Calculated properties

KScS2 (R-3m) | r²SCAN | mass-specific isochoric heat capacity at 298 K 0.620 J/(g K)